SrCdCu4O6 (Pmm2) (+2.4% biaxial strain in the (001) plane) was studied in r2SCAN, where its density of states within about 0.4 eV of the Fermi level equals 0.302 states/eV per atom, its energy relative to the unstrained cell equals 10.97 meV/atom and its mean in-plane stress, positive in tension equals 5.942 GPa.
Cu2Ba2SSe2 (C2/m, monoclinic) was studied in PBEsol (remark: doubtful), where its hole mass (harmonic mean over directions) equals 0.538 m_e.
Hf2TiV3In2C2 (Fmmm) was studied in HSE06, where its formation energy equals -0.41 eV per atom.
MgCaSe2 (R3m, rhombohedral) was studied in HSE06+BSE, where its refractive index at 589 nm with excitons equals 2.686.
Within r2SCAN, rhombohedral aluminium carbide is found to have a lowest optical phonon at the zone centre (negative if imaginary) of 179.6 cm⁻¹, a mean electronic relative permittivity of 7.239, a long-wavelength refractive index (mean over directions) of 2.691 and a birefringence (extraordinary less ordinary index) of 0.201. In the lab, it shows a refractive index of 2.7 (at 589 nm, single value).
InZrSc (I4mm, tetragonal) was studied in r2SCAN, where its volume equals 23.0 Å³ per atom.
ScNaS2 (P-3m1, trigonal) was studied in r2SCAN, where its formation energy equals -2.00 eV per atom.
Within HSE12, Ga2Co2Ge (P-3m1, trigonal) is found to have a volume of 13.0 Å³ per atom.